Simulation summary

alpha-GaN, vacancy–Zn complex (Vac_Ga–Zn_Ga), net spin 3 μB at charge -1 and 2 μB at charge -2; HISS (remark: the spin is unsure; the pair isn't bound at some charges; this method missed its lab check); trap level Et − Ev (−/2−): 2.10 eV; trap depth Ec − Et (−/2−): 1.96 eV
single Y impurity atom in fluorosilicate glass (FSG) (SiOF) with 7% F, mean over cells' lowest sites; PBEsol on r²SCAN geometries (remark: not checked against measurements; the glass is a bond-switching model); trap level Et − Ev (3+/+): 1.81 eV
wurtzite AlN (P63mc), P on N's site, net spin 1 μB at charge +3 and 0 μB at charge +2; DFT (r2SCAN) (remark: the same atoms are lower as another defect; one charge would lose its carrier to a band; this method missed its lab check); trap level Et − Ev (3+/2+): -0.16 eV; trap depth Ec − Et (3+/2+): 5.07 eV
Al7BN8 (Cm), W interstitial, an ordered alloy; DD-RSH-CAM (remark: a lower state may be missing; spin-orbit coupling matters here, and is left out; less sure for a partly filled d or f shell; this method missed its lab check); trap level Et − Ev (2+/+): 2.30 eV; trap depth Ec − Et (2+/+): 3.59 eV; trap level Et − Ev (+/0): 2.87 eV; donor ionization energy (+/0): 3.02 eV